## a-InGaZnO4 (cooling rate 270 K/ps), O atom (bonded to 2 In, 1 Ga and 1 Zn; 2.77 Å from the defect) at an O vacancy (charge 0; the missing O was bonded to 2 In and 1 Zn; nearest metals Zn at 1.7 Å, In at 1.8 Å, In at 2.3 Å, Ga at 3.2 Å and Ga at 3.2 Å)
r2SCAN results
remark: such values missed their lab check; a learned potential made the glass
electric quadrupole coupling constant C_Q of the O-17 nucleus: -2.85 MHz
asymmetry ηQ of the quadrupole coupling tensor: 0.46

## orthorhombic Pca2_1 Hf0.5Zr0.5O2:Sc (6.25% of cation sites) with compensating vacancies on 1.56% and additional uncompensated vacancies on 1.56% of the O sites, stress-free, one quasi-random Hf15Zr15Sc2O62 cell, uniform polarization reversal with oxygen crossing the cation planes, through Pbcm
r2SCAN results
remark: not checked against measurements
ferroelectric switching barrier: 163.2 meV per formula unit
energy of the polarization-reversed state with respect to the starting state, for a fixed dopant arrangement: 8.4 meV per formula unit
switched charge density along c divided by two (Ps): 67.8 μC/cm²

## bare Ru(0001), Hf(NO3)4 adsorbed on a full inhibitor layer of bis(dimethylamino)dimethylsilane (bound by SiMe2(NMe2)2 → SiC6H17N2* + ½ H2; 1.9 per nm²), 1.57 nm² cell
transition-state theory on r²SCAN+rVV10 results
remark: not checked against measurements; the inhibitors move aside, over an unknown barrier; with estimated vibrations
Arrhenius activation energy Ea,des for desorption of the intact molecule, T = 250 °C: 2.82 eV
log10 A (s⁻¹), molecular desorption, 250 °C: 18.8
log10[k_des,mol (s⁻¹)] at 150 °C: -14.9
log10[k_des,mol (s⁻¹)] at 250 °C: -8.4
log10[k_des,mol (s⁻¹)] at 350 °C: -4.1

## (111)-oriented polar orthorhombic Hf0.5Zr0.5O2 (space group Pca2_1) between short-circuited (0001)-oriented ruthenium electrodes, 6 cation planes thick, ordered alloy, hcp Ru strained to fit the film, abrupt single-domain model, polarization counted from cubic fluorite, with 1/4 O removed for each outermost cation at its top interface, polarized away from the top interface
LDA on r²SCAN+rVV10 geometries results
remark: not checked against measurements; includes any change in the interface's reconstruction
uncorrected oxygen removal energy at the stoichiometric interface with respect to O2 at 0 K: 3.92 eV per O removed

## monoclinic HfO2 in P21/c, monoclinic, phosphorus replacing oxygen, charge +2, spin 1/2, on the O site with 3 Hf at a mean 2.08 Å, about C1 symmetry, nucleus: O with 4 Hf at 2.04 to 2.27 Å, 2.55 Å from the atom with the most spin
r²SCAN on HSE06 geometries results
remark: this charge is never the stable one; in a test radical the isotropic part was over 25% off the all-electron value
a_iso(¹⁷O): -13.1 MHz
¹⁷O anisotropic HFCC A_aniso (A∥ = A_iso + 2A_aniso): -3.65 MHz

## B4 Zn0.67Mg0.33O with 2.08 uncompensated O vacancies per 100 O sites, stress-free, one quasi-random Zn32Mg16O47 cell, uniform polarization reversal through the layered hexagonal structure
r²SCAN+rVV10 results
average relative displacement of anions and cations on polarization reversal: 1.203 Å
path-averaged Z* per anion: -2.04 e

## gas-phase dissociative ionization e⁻ + Ta(iPr)F4 → Ta(iPr)F3⁺ (rearranged) + F + 2 e⁻
r²SCAN-D4//ωB97X-D3(BJ) results
remark: not checked against measurements
Eth (thermochemical, 0 K): 12.73 eV

## hexagonal BN, calcium replacing boron
DD-RSH-CAM results
Ca–N nearest-neighbour bond length for charge +1: 2.25 Å
displacement of Ca from the lattice site in charge state +1: 1.39 Å
Ca–N nearest-neighbour bond length for charge 0: 2.14 Å
displacement of Ca from the lattice site in charge state 0: 1.21 Å
Ca–N nearest-neighbour bond length for charge -1: 2.14 Å
displacement of Ca from the lattice site in charge state -1: 1.15 Å

## gaseous MoF5(SH), name: pentafluoro(sulfanyl)molybdenum
ωB97M-V//ωB97X-D3(BJ) results
S(3p) character of the hole left by vertical ionisation: 77 %
Mo(4d) character of the hole left by vertical ionisation: 11 %
F(2p) character of the hole left by vertical ionisation: 11 %
r_rms of the orbital vacated on vertical ionisation: 1.6 Å

## WC in P-6m2, hexagonal, free-standing (11-20) slab, 0.73 nm thick,, 5 atomic layers, 300 K, current along [0001]
RPBE on rescaled r²SCAN geometries results
remark: not checked against measurements; functionals differ widely on its moments
Sharvin conductance per unit width: 5.30 G₀/nm
ballistic conductance per unit cross-sectional area: 0.560 ×10¹⁵ S/m²
(G_bal/A)/(G_bal/A)_bulk: 2.45
relative conductivity σ/σ_bulk (constant-τ approximation, same τ for both): 1.86

## w-AlN, carbon replacing nitrogen, charge +2, spin 1/2, about Cs symmetry, nucleus: Al with 4 N at 1.86 to 2.01 Å, 3.02 Å from the atom with the most spin, mean of 2 alike
DD-PBE0 on HSE06 geometries results
remark: this charge is never the stable one; the ground state is unsure; the isotropic part lacks core polarization
²⁷Al Fermi contact coupling A_iso: 23.8 MHz
axial hyperfine coupling constant b of ²⁷Al with A∥ = a + 2b: 3.19 MHz

## Si-I, defect pair of a fluorine interstitial defect and substitutional tin, charge 0, spin 1/2, about Cs symmetry, nucleus: F with 1 Si at 1.66 Å and 1 Sn at 2.20 Å, part of the defect, 2.2 Å from the atom with the most spin
r²SCAN on HSE06 geometries results
remark: this charge is never the stable one; probably depends on the cell's size
spin-up minus spin-down electron count in the atom's Voronoi cell: 0.021 electrons

## RuBr(CO)3⁺ → RuBr(CO)2⁺ + CO (gas phase)
ωB97M-V//ωB97X-D3(BJ) results
remark: not checked against measurements
energy change on dissociation at 0 K: 1.77 eV

## a single W adatom on W(100)
PBEsol results
remark: the same calculation in r2SCAN+rVV10 missed its lab check on metal adatoms; probably depends on the cell's size
adatom adsorption energy E_ads (gas-phase atom as zero, negative if bound): -8.711 eV

## adsorbed CHF3 on the O-terminated TiN(111) surface, where O fully occupies the next N layer and every third O carries one H, coverage 1.08 per nm², intact
r²SCAN+rVV10 results
remark: an idealized termination
net Bader charge of the adsorbate: -0.01 e
change in work function on adsorption (ΔΦ): 0.45 eV

## amorphous InGaZnO_x (In/Ga/Zn molar ratio 4/2/3), In atom (bonded to 5 O and 1 H; to 6 O without the defect; 2.16 Å from the defect) at an O vacancy holding two H (charge 0; as two H on metals; the missing O was bonded to 4 In; nearest metals In at 2.1 Å, In at 2.2 Å, In at 2.6 Å, In at 2.6 Å and In at 3.3 Å)
HSE06 on r²SCAN geometries results
remark: such values missed their lab check, which had only other elements; a learned potential made the glass
¹¹⁵In NMR quadrupolar coupling parameter C_Q: -196 MHz

## Al2O3 glass, reaction Al-O + H2 → Al-H + H-O of one molecule with one Al-O bond, at one 1.79 Å bond picked as typical, with the attacked Al bonded to 5 O, and the leaving O to 3 Al at angles of 121° and 129° to the bond
r²SCAN+rVV10 results
remark: a learned potential made the glass; rough, as the saddle's unstable mode wasn't resolved; the attacked bond doesn't fully break; a higher saddle may lie on the way
zero-point energy correction to the transition-state energy relative to the free gas and the empty glass: 0.24 eV

## Mo–ligand bond scission on Mo(321) (Mo(N(CH3)2)2* → Mo(N(CH3)2)* + N(CH3)2*)
r²SCAN+rVV10//rev-vdW-DF2 results
remark: the same calculation in rev-vdW-DF2 missed its lab check
intrinsic activation energy of the surface step, from the adsorbed reactant: 0.39 eV

## gas-phase abstraction Co(tmeda)Cl2 + H → Co(CH3N(CH3)CH2CHN(CH3)CH3)Cl2 + H2, tmeda: tetramethylethylenediamine
ωB97X-D3(BJ) results
reacting C-H bond length in reactant 1: 1.11 Å
C-H Mayer BO (reacting bond, reactant 1): 0.93
Hirshfeld charge of Co in the first reactant: 0.26 e
net atomic charge on the first reactant's reaction-site C from Hirshfeld population analysis: -0.02 e

## 1L-GaS on polar 1L-CuInP2S6, √3×√3 on 1×1 cells, rotated by 30°, the polar layer strained to fit, the polar layer's dipole towards GaS, which lies on its side with the Cu
r²SCAN+rVV10 results
remark: not checked against measurements
conduction band edge difference (GaS minus polar layer): 0.330 eV
energy of the GaS conduction band bottom minus the vacuum energy under the polar layer: -4.328 eV

## the aqueous cleavage of the Si-N bond of Si(OSiH3)(NH2)2-NHSiH3 (a cluster model of silicon oxynitride) by water (helped by H3PO4), 3 further explicit waters, etchant at 1 mol/L, an alternative to the lowest path found, associative path
r²SCAN-D4/SMD//B3LYP-D4 results
remark: this method missed its lab check; ωB97M-V's Si-N barriers are far below those from measured etch rates
Gibbs free energy barrier at 25 °C (largest rise from the reactants or any preceding minimum): 85.8 kJ/mol

## a single Pt adatom on Ti(0001)
PBEsol results
remark: the same calculation in r2SCAN+rVV10 missed its lab check on barriers; the program warned about an electronic state
minimum activation energy for surface diffusion by hopping: 0.273 eV

## gaseous Al(SiH3)Cl⁻, anion of: chloro(silyl)aluminium
ωB97M-V//ωB97X-D3(BJ) results
spin multiplicity of the lowest electronic state: 1

## amorphous WO3 with 4.1 OH per nm² (a model of tungsten's native oxide), reaction Hf(MeCp)2Me(OMe) → Hf(MeCp)2(OMe)* + Me* (Hf(MeCp)2Me(OMe) = methoxo(methyl)bis(methylcyclopentadienyl)hafnium), 1.46 nm² cell, gas at 10 Pa
transition-state theory on HSE06-D3(BJ)//r²SCAN+rVV10 results
remark: r2SCAN+rVV10 missed its lab check on sticking probabilities; a lower path may exist; one patch of a glass that a learned potential made; with estimated vibrations
log10 of the first-order rate constant for reaction of the adsorbed species, in s⁻¹, at 250 °C: -0.2